Computed values

We ran r2SCAN meta-GGA on AuCrPd2 (P4/mmm) and found that its average DOS within approximately ±0.4 eV of the Fermi level is 0.844 states/eV per atom, its spin polarization near EF is 59.22 %, its G_Hill is 59.72 GPa, its Hill Young's modulus EH is 158.9 GPa, its c11 is 210.4 GPa and its c12 is 116.5 GPa.